Computed values

GGA-PBEsol predicts that 3C-silicon carbide has a theoretical band gap of 1.2 eV. As measured, it has a band gap of 2.2 eV (β (cubic, diamond-type)).

r²SCAN+rVV10 predicts that HfZr3Ni2Ge2Si2 (Cm, monoclinic) (at p = 10 GPa) has a theoretical band gap of 0.0 eV.

HSE predicts that AlGa (R-3m, rhombohedral) ((0001) biaxial strain, ε = -0.5%) has a theoretical band gap of 0.0 eV.

vdW-DF-cx predicts that ScMoN2 (R-3m, rhombohedral) has a theoretical band gap of 0.0 eV.